Computed values

[rev-vdW-DF2] OH-terminated α-cristobalite SiO₂(101) with 4.9 single Si-OH groups per nm², band of the Si-O stretch of OH bonded to Si (mixed with the motion of the slab's own bonds; the higher in wavenumber of 2 such; 2 modes per cell) at the reacting site before the step O-HfCl3* + MeNH2 → O-HfCl2(NHMe)* + HCl (earlier: HfCl4 binds at O-H and loses Cl as HCl), computational cell 1.6 nm² in area (remark: not checked against measurements): infrared intensity (per cell, field normal to the surface) = 2.8 km/mol
[r²SCAN] amorphous multicomponent oxide with In, Ga and Zn cations in a mole ratio of 5:1:3, In atom (bonded to 5 O at 2.05 to 2.28 Å), quenched sample no. 6, free of defects (remark: such values missed their lab check, which had only other elements; a learned potential made the glass): quadrupole coupling C_Q of ¹¹⁵In = -351 MHz, field-gradient asymmetry η = 0.77
[optB88-vdW on rev-vdW-DF2 geometries] bare Cu(110) substrate, ordered monolayer of the carboxylic acid C11H5F17O2 (R-COOH → RCOO* + ½ H2, R = 1H,1H,2H,2H-perfluorodecyl), 3.19 × 10¹⁴ molecules/cm², 2 per cell (remark: this kind of calculation missed its lab check; such changes were mostly too negative; noisy by about 0.05 eV; a thicker slab binds a little more weakly): change in work function on coating = 1.26 eV
[PBEsol on r²SCAN geometries] Ti₂CN (I4₁/amd, #141), substitutional Sn impurity at the C site, alloy with ordered site occupancies (remark: not checked against measurements): solution energy (against bulk Sn and diamond) = 8.37 eV
[harmonic transition-state theory on rev-vdW-DF2] surface reaction CCCHCO_ads → CHCC_ads + CO_ads over Ir(100) (remark: this method missed its lab check on barriers): log10 of the forward rate constant in s⁻¹ (200 °C) = 5.3, log10 of the forward rate constant in s⁻¹ (300 °C) = 6.8, log10 of the forward rate constant in s⁻¹ (400 °C) = 7.8, log10 of the backward rate constant in s⁻¹ (300 °C, per site at unit coverages) = 2.4
[r²SCAN ΔSCF] rhombohedral LaAlO3 (R-3c), F on O's site next to a vacancy of La, charge -2, atom: Al with 5 O at 1.86 to 1.91 Å and 1 F at 1.98 Å, 2.0 Å from the defect (remark: such values missed their lab check, which had only other elements): core-level Al 2p binding-energy shift (relative to the perfect crystal) = 0.15 eV, initial-state part of the Al 2p shift (relative to the perfect crystal) = 0.10 eV, final-state (screening) part of the Al 2p shift (relative to the perfect crystal) = 0.05 eV
[GGA-PBEsol] W_2 on clean IrO₂(110), lowest-energy isomer identified, without surface reaction (remark: the same calculation in r2SCAN+rVV10 missed its lab check; the thin slab distorts): energy per atom relative to the bulk metal = 1.25 eV, binding energy per atom against free atoms (positive if bound) = 7.89 eV
[RPBE on r²SCAN+rVV10 geometries] short-circuited IrO₂(100)/Pca2_1-Hf₀.₅Zr₀.₅O₂(001)/IrO₂(100) heterostructure with each electrode terminated by its O plane, 8 cation planes thick, ordered alloy, rutile IrO2 strained to fit the film, abrupt single-domain model, polarization counted from cubic fluorite, with 1 O added for each outermost cation at its top interface, polarized toward the top interface (remark: not checked against measurements; the reference film became distorted at an interface; includes any change in the interface's reconstruction): energy change from the stoichiometric interface (relative to O2 at 0 K, uncorrected) = 0.15 eV per O added
[r²SCAN+rVV10] single-layer α-In₂Se₃-structured AlGaSe₃ with atomic planes Se/Al/Se/Ga/Se from the bottom up, coherent reversal at constant lattice from tetrahedral-bottom, octahedral-top, s = all-atom path length, polar form with tetrahedral site at bottom (remark: not checked against measurements): height of the middle anion above the metals' mean at s = 0.35 Å = 0.32 Å, height of the middle anion above the metals' mean at s = 0.68 Å = 0.29 Å, height of the middle anion above the metals' mean at s = 1.02 Å = 0.24 Å, height of the middle anion above the metals' mean at s = 1.35 Å = 0.17 Å, height of the middle anion above the metals' mean at s = 1.69 Å = 0.10 Å, height of the middle anion above the metals' mean at s = 2.11 Å = 0.02 Å
[HSE06 on r²SCAN geometries] amorphous Ga-Zn mixed oxide with a molar Ga-to-Zn ratio of 1:1, O atom (bonded to 2 Ga and 1 Zn at 1.81 to 1.95 Å), quenched sample no. 5, free of defects (remark: such values missed their lab check; a learned potential made the glass): quadrupole coupling C_Q of ¹⁷O = 4.85 MHz
[rev-vdW-DF2] ZrO₂(-111) (monoclinic), hydroxylated, 4.5 bridging OH·nm⁻², ordered monolayer of the silanetriol C18H40O3Si (O-H* + R-Si(OH)3 → O-Si(OH)2R* + H2O, R = octadecyl), 2.25 × 10¹⁴ molecules/cm², 1 per cell (remark: the silanes aren't cross-linked; protons moved, so the layer isn't quite the equation's product; includes a rearrangement of the surface): number of gauche bonds in the tails = 0 per cell, mean number of bonds to the surface = 3 per molecule, bond length from the molecule's Si to the surface's O = 1.64 Å, mean bond length from the molecule's O to the surface's Zr = 2.56 Å
[r²SCAN+rVV10 on rev-vdW-DF2 geometries] H-passivated Si(110) surface with one H per top-layer Si, ordered monolayer of the alkene C14H28 (Si-H* + R-CH=CH2 → Si-CH2CH2R*, R = dodecyl) (remark: not checked against measurements; a small difference, which magnifies errors): reaction energy per added molecule (on going from 3.19 to 4.79 per nm², negative if favourable) = -2.4 eV
[DD-RSH-CAM] rhombohedral BaTiO₃, substitutional Ni impurity at the Ba site (remark: this method missed its lab check on levels): emission width at 300 K (electron capture at charge +1) = 0.78 eV
[r²SCAN+rVV10//rev-vdW-DF2] MoH2(EtCp)2 adsorbed on Mo(110) precovered with 9.1 H per nm², slab area 1.75 × 10⁻¹⁴ cm² per cell (remark: the same calculation in rev-vdW-DF2 missed its lab check on clean surfaces; an adsorbate's ring lies on the surface, and has nearly left its metal): adsorption energy (negative if bound) = -4.86 eV
[HSE] N on Si's site near the interface of pseudomorphic Si0.5Ge0.5 on Si(001), 3.1 Å from interface 1 on the Si side (remark: one site in one model; shallow levels aren't counted): stable charge with the Fermi level at the VBM of Si0.5Ge0.5 = 0.00 e, stable charge with the Fermi level at the CBM of Si0.5Ge0.5 = -1 e
[LC-ωPBE-D3(BJ)/SMD//B3LYP-D4] aqueous Ti–N bond cleavage by H₂O₂ (O–O bond intact) in the Ti(OH)₃-NHTi(OH)₃ cluster model of an oxidized titanium nitride surface, plus 3 explicit H2O, etchant conc. 1 M, route beginning with attachment of the incoming group to the metal (remark: this method missed its lab check; the change with temperature is unreliable; the metal has fewer neighbors than in many solids, so may react far more easily than its film; the metal may hold too few waters; ωB97M-V's barriers on metals are below measured ones; forms with a further bridge, which can be much lower, were left out): log10 of the Eyring rate per bond in s⁻¹ (80 °C, 1 mol/L of etchant) = 7.6
[r²SCAN] GaP, complex of a substitutional O impurity at the P site and a substitutional O impurity at the P site, charge +2, C2v symmetry, local vibrational mode: the 6th highest of 6 found about its light atoms, shared by the defect's O and O, in a phonon gap: share of the mode's kinetic energy (on a Ga 2.03 Å from the defect's O, the 4th highest in share of 4 such) = 0.03, angle of the motion from a ⟨111⟩ direction (for the other of the defect's two O) = 6 degrees
[r²SCAN ΔSCF on r²SCAN+rVV10 geometries] ZnO(10-10) (wurtzite), fluorinated, 11.9 F per square nanometre, Si atom (in ClH2Si; bonded to 2 H and Cl, and to F of the surface) of reacted SiH2Cl2 (split into ClFH2Si (with F from the slab, with no bond to the surface) and Cl (on Zn)), adsorption density 0.75 nm⁻² (remark: not checked against measurements; the surface is metastable, as it has a lower form; other products may be lower): core-level Si 2p3/2 binding-energy shift (relative to Si bonded to 2 H and 2 Cl in gaseous SiH2Cl2) = 0.06 eV, initial-state part of the Si 2p3/2 shift (relative to Si bonded to 2 H and 2 Cl in gaseous SiH2Cl2) = 0.71 eV, final-state (screening) part of the Si 2p3/2 shift (relative to Si bonded to 2 H and 2 Cl in gaseous SiH2Cl2) = -0.65 eV
[HSE06 on r²SCAN geometries] amorphous In-Zn mixed oxide with a molar In-to-Zn ratio of 5:1, O atom (bonded to 3 In and 1 Zn; 3.18 Å from the defect) at interstitial H (charge -1; as H on metal; nearest metals In at 1.9 Å, In at 2.0 Å, Zn at 2.7 Å, In at 2.9 Å and In at 3.5 Å) (remark: such values missed their lab check; a learned potential made the glass; usually not the lowest form at this charge; includes a lasting rearrangement of the glass): quadrupole coupling C_Q of ¹⁷O = -2.04 MHz
[ωB97M-V/SMD//B3LYP-D4] Si–N bond scission by NH₄⁺/HF₂⁻ in water for the SiF₃-NHSiH₃ cluster model of silicon nitride, 3 extra explicit H2O, [preassociated etchant] = 1 M, associative mechanism (remark: this method missed its lab check): electronic energy of the fourth transition state relative to the separated reactants (2 H transfers) = -107.1 kJ/mol, electronic energy of the fourth intermediate relative to the separated reactants (adduct) = -128.4 kJ/mol, electronic energy of the fifth transition state relative to the separated reactants (Si-N breaks) = -87.4 kJ/mol
[r²SCAN] O interstitial defect near the Al₂O₃–GaN(0001) interface, 5.1 Å into a-Al₂O₃ from interface 2, N-face GaN(000-1)/a-Al₂O₃, bonded to 2 Al + 1 O for q = 0, to 3 Al for q = -2 (remark: one site in one model; the defect moves or rebonds away from this site; its depth differs with its charge; the same calculation in HSE06 missed its lab check): effective correlation energy U (charge -1) = -0.24 eV
[RPBE] Cu substitution for Si at the (111) TB in MnP-type NiSi, one impurity atom per 1.14 nm² (remark: not checked against measurements): segregation energy from a substitutional site in bulk NiSi (negative if bound) (most stable site) = 0.05 eV
[RPBE on rescaled r²SCAN geometries] Al (Fm-3m), F-F pair (F off-centre on a vacant Al site), 108-site supercell, 2.28 Å apart, on lattice sites 4.88 Å apart, sharing 2 host neighbours, each F beside 3 Al (remark: the same calculation in r2SCAN missed its lab check on indium's pairs in Cu and Ag; may include binding to the vacancy beside F; the interaction reaches far, so further shells and periodic images may matter): binding energy (positive if they attract) = 0.294 eV
[HSE] amorphous indium zinc oxide (In:Zn = 1:3 in atomic ratio) with interstitial chlorine, averaged over sites (remark: a learned potential made the glass; not checked against measurements; a lower hop is often missed; one hop doesn't show how mobile it is): lowest single-hop barrier (charge -1, Cl moves to another place) = 1.29 eV
[RPBE//rev-vdW-DF2] the reaction NH2* + O* → NH* + OH* on Mo/Si-terminated tetragonal MoSi2(110): activation barrier from the separately adsorbed reactants = 1.08 eV
[r²SCAN] Ga dangling bond (backed by three N) after F addition, near the SiO₂/GaN(1-100) interface, within GaN, 0.7 Å from interface no. 2 (remark: one site in one model; the site was built around H, so may be tight; a lower structure may be missing; not checked against measurements): binding energy (positive if bound) relative to interstitial F 5.2 Å into the GaN (Fermi level at the VBM of GaN) = 3.28 eV, binding energy (positive if bound) relative to interstitial F 5.2 Å into the GaN (Fermi level at mid-gap of GaN) = 3.28 eV, binding energy (positive if bound) relative to interstitial F 5.2 Å into the GaN (Fermi level at the CBM of GaN) = 3.16 eV
[r²SCAN] N on O's site near the interface of amorphous Al2O3 on amorphous InGaZnO4, 0.6 Å into the amorphous InGaZnO4 from interface 2 (remark: one site in one model; shallow levels aren't counted; includes a wider rearrangement of the stack; a more oxidized form may be more stable; its depth differs with its charge): stable charge with the Fermi level at the VBM of amorphous InGaZnO4 = 5 e, stable charge with the Fermi level at the CBM of amorphous InGaZnO4 = 0.00 e
[r²SCAN+rVV10] Cd-doped wurtzite ZnS with Cd on 4.17% of cation sites, σ = 0, monodomain, single SQS configuration, Zn₄₆Cd₂S₄₈ (remark: not checked against measurements): piezoelectric constant e33 = 0.23 C/m², piezoelectric constant e31 = -0.18 C/m², piezoelectric constant e15 = -0.13 C/m², piezoelectric constant e31,f of a clamped film = -0.25 C/m²
[PBE0-D3(BJ)//ωB97X-D3(BJ)] the gas-phase silylation Ti(N(CH3)2)4 + SiH2Cl2 → Ti(N(CH3)2)3(SiHCl2) + HN(CH3)2 (remark: not checked against measurements; part of the path wasn't followed, so the barrier may be higher): transition-state enthalpy at 298 K (relative to the separated reactants, singlet path, step 1 of 2) = 43.4 kJ/mol
[LAK on r²SCAN geometries] amorphous In-Ga mixed oxide with a molar In-to-Ga ratio of 1:1, O atom (bonded to 2 In and 1 Ga; 2.69 Å from the defect) (the lower in coupling of 2 such) at an O vacancy holding two H (charge 0; as two H on metals; the missing O was bonded to 3 In and 1 Ga; nearest metals In at 1.9 Å, In at 2.1 Å, Ga at 2.4 Å, In at 2.5 Å and In at 3.9 Å) (remark: such values missed their lab check; a learned potential made the glass): quadrupole coupling C_Q of ¹⁷O = 4.11 MHz
[r²SCAN+rVV10 with HSE06 band edges] ordered In₀.₇₅Al₀.₂₅As (P-43m, #215), substitutional Nb impurity at the In site, alloy with ordered site occupancies (remark: a further charge may be stable): lowest stable charge = 0.00 e
[r²SCAN + transition-state theory] interstitial H in amorphous In-Sn-Zn oxide (In:Sn:Zn = 3:1:2), 145-atom sample no. 2 (remark: a learned potential made the glass; the activation energy is too high, to judge by measurements on In-Ga-Zn oxides): activation energy of the defect's diffusivity (charge +1, 100 to 400 °C) = 0.97 eV, log10 of the diffusivity's Arrhenius prefactor in cm²/s (charge +1, 100 to 400 °C) = -2.2